Relaxed structures from a DFT study of the aqueous cleavage of the Ti-O bond of Ti(OH)3-OTi(OH)3 (a cluster model of TiO2) by F⁻; 3 further explicit waters

They can include metastable forms and fragments. Learned potentials proposed many of the starting structures.

An intermediate (1 F, 12 H, 10 O and 2 Ti atoms, charge -1, singlet), relaxed in B3LYP-D4 in a continuum of water:
25
pbc="F F F"
O -2.476 2.116 -1.363
Ti -1.415 0.958 -0.322
O -1.534 1.955 1.297
O -2.2 -0.611 0.219
O 0.363 1.024 -0.359
Ti 1.868 0.467 0.68
O 1.476 -0.879 1.613
O 2.696 -0.269 -0.907
O -1.138 -0.007 -2.362
F 3.47 1.21 1.326
O 0.751 -1.863 -1.988
O -0.283 -2.565 0.531
O 1.01 2.022 2.014
H -1.616 -1.393 0.375
H -2.336 1.938 1.841
H 0.015 2.046 1.915
H 0.391 -2.279 -1.174
H 0.389 -2.004 1.013
H -0.45 -0.732 -2.289
H 1.496 -1.3 -1.649
H -2.883 2.868 -0.906
H -0.345 -3.399 1.02
H -1.935 -0.429 -2.719
H 1.203 1.945 2.961
H 3.483 -0.818 -0.768

The products' complex (1 F, 12 H, 10 O and 2 Ti atoms, charge -1, singlet), relaxed in B3LYP-D4 in a continuum of water:
25
pbc="F F F"
O -1.334 1.381 -1.648
Ti 0.215 2.346 -1.172
O -0.05 3.037 0.569
O 0.547 3.562 -2.259
O 1.637 1.075 -1.105
Ti 0.01 -2.271 0.072
O -1.59 -0.62 0.154
O -1.218 -3.412 -0.709
O 0.589 -1.455 -1.466
F -0.563 -2.406 1.853
O -0.73 1.032 2.209
O 1.441 -3.422 0.386
O 1.26 -0.529 1.09
H -1.855 1.523 -2.451
H 0.005 3.977 0.791
H 1.534 0.101 0.381
H -1.466 -0.076 0.964
H -1.574 -4.167 -0.214
H 2.493 1.234 -1.53
H -1.006 1.274 3.105
H -1.553 0.037 -0.588
H 2.104 -3.544 -0.312
H 0.977 -0.551 -1.509
H 0.652 -0.006 1.661
H -0.525 1.879 1.728

The reactants' complex (1 F, 12 H, 10 O and 2 Ti atoms, charge -1, singlet), relaxed in B3LYP-D4 in a continuum of water:
25
pbc="F F F"
O -0.697 -1.092 -2.127
Ti 1.022 -0.965 -0.845
O 2.167 -0.826 0.678
O 2.201 -0.566 -2.213
O 0.389 0.783 -0.518
Ti -0.543 1.783 0.645
O 0.005 3.529 1.037
O -2.006 2.198 -0.341
O -1.39 0.671 1.94
F -2.61 0.451 -2.066
O -0.562 -1.63 0.723
O 1.148 -2.822 -1.061
O 1.279 1.27 2.023
H -1.507 -0.445 -2.088
H -1.032 -1.978 -2.326
H 2.462 0.354 -2.371
H 0.828 3.635 1.538
H -2.296 1.531 -1.049
H -2.359 0.66 1.913
H -0.921 -0.864 1.243
H -1.333 -2.029 0.293
H 0.56 -3.489 -0.68
H 2.49 -1.647 1.076
H 1.674 0.434 1.64
H 1.031 1.054 2.935
